Calculations on substitutional gallium on the titanium site (Ga_{Ti}) in rutile TiO2 [P4_2/mnm] (charge 0, spin 1/2, about C1 symmetry, nucleus: Ti with 6 O at 1.91 to 2.02 Å, 4.57 Å from the atom with the most spin) with DD-PBE0 on HSE06 geometries yield an A_iso(⁴⁷Ti) of -0.24 MHz, an A_dip(⁴⁷Ti) (A∥ = A_iso + 2A_dip) of -0.15 MHz, an e²qQ/h of ⁴⁷Ti of -17.3 MHz and a spin density integrated over the atom's Voronoi cell of 0.000 electrons.